First-principles data

crystal & symmetry & method & result \\
\hline
SrPt$_{2}$Sb$_{2}$ & I4/mmm & r2SCAN & mean Bader basin volume V$_{Bader}$ of Sr 19.9 Å3; mean Bader basin volume V$_{Bader}$ of Pt 25.7 Å3; mean Bader basin volume V$_{Bader}$ of Sb 24.8 Å3 \\
Rb5AuH4 & C2/m & r²SCAN+rVV10 shifted to the HSE06 gap & absorption threshold for vertical transitions at α = 1 μm⁻¹ 3.19 eV; computed optical absorption onset relative to E$_{g}$ 0.00 eV; absorption threshold for vertical transitions at α = 10 μm⁻¹ 3.41 eV; optical absorption coefficient for vertical transitions at a wavelength of 589 nm 0.00 per μm; theoretical maximum power conversion efficiency of a 0.5 μm thick solar cell from direct absorption 2.8 % \\
Ba$_{2}$BiNbO$_{6}$ & R$\bar{3}$ & r2SCAN & m*$_{DOS}$ (electrons) 1.4 mₑ; N$_{c}$ at 300 K 4.1e+19 cm⁻³; gap to the next-higher conduction band 0.28 eV; effective hole mass 0.43 mₑ; density-of-states mass m$_{d}$* for holes 0.73 mₑ; effective density of states in the valence band at 300 K 1.6e+19 cm⁻³ \\
YScZr$_{2}$As$_{4}$ & P2/m & r2SCAN & shortest Zr–As bond length 2.72 angstrom; shortest Sc–As bond length 2.77 angstrom; shortest Y–As bond length 2.82 angstrom \\
NaSrCuS$_{2}$ & P2/c & r2SCAN & Sr quadrupolar coupling constant C$_{Q}$ (absolute value) 14.8 MHz; highest nuclear quadrupole resonance frequency of strontium 2.47 MHz; principal EFG component V$_{zz}$ at the Cu site -11.2 ×10²¹ V/m²; electric field gradient asymmetry η at the copper nucleus 0.05; Cu quadrupolar coupling constant C$_{Q}$ (absolute value) 59.5 MHz; highest nuclear quadrupole resonance frequency of copper 29.8 MHz \\
BeP & C2/m & r2SCAN & effective mass of electrons 0.40 mₑ \\
HgSiPH & P3m1 & r²SCAN+rVV10 shifted to the HSE06 gap & static refractive index n(0) 2.87; optical dielectric constant 8.25; RI at 589 nm 3.96; long-wavelength refractive-index anisotropy 0.518; birefringence (λ = 589 nm) 1.549; absorption threshold for vertical transitions at α = 1 μm⁻¹ 2.02 eV \\
C$_{12}$H$_{19}$NO$_{6}$ & P2$_{1}$ & r²SCAN+rVV10 & Bader partial charge averaged over C sites 0.42 e; Bader partial charge averaged over H sites 0.16 e; Bader partial charge averaged over O sites -1.17 e; Bader partial charge averaged over N sites -1.09 e \\